First-principles data

With MS2, we obtain for a sheet of Li4OI2 (+1.5% biaxial strain in its plane) an ionization potential of 6.1 eV.
With HSE06@PBE, we obtain for a sheet of CdZnCl4 (+2% biaxial strain in its plane) an ionization potential of 9.0 eV.
With LDA, we obtain for a sheet of CdSn3O4 (-1% uniaxial strain in its plane, at right angles to a shortest lattice vector) (remark: doubtful) an ionization potential of 4.5 eV.
Calculations on a 2D sheet of Bi1 Ge1 Sb1 Se4 with PBEsol yield an ionization potential of 5.4 eV.
With PBEsol, we obtain for a 2D sheet of Ga1 In5 Se4 Te2 (+3% biaxial strain in its plane) (remark: doubtful) an ionization potential of 5.8 eV.
With r²SCAN+D3(BJ), we obtain for a 2D sheet of bismuth selenide an ionization potential of 5.8 eV.
With PBE, we obtain for a 2D sheet of Mo1 S2 Se2 W1 (remark: doubtful) an ionization potential of 5.3 eV.
With PBE+SOC, we obtain for a sheet of GeS an ionization potential of 4.5 eV.